At the optB88-vdW//rev-vdW-DF2 level, the reaction ScSi(s) + SiH3N(CH3)2(g) → ScN(s) + 2 SiC(s) + 9/2 H2(g) (remark: not checked against measurements) shows an electronic reaction energy of -2.77 eV, a reaction free energy with each gas at 1 bar (200 °C) of -5.06 eV, a reaction free energy with each gas at 1 bar (300 °C) of -5.39 eV and a reaction free energy with each gas at 1 bar (400 °C) of -5.72 eV.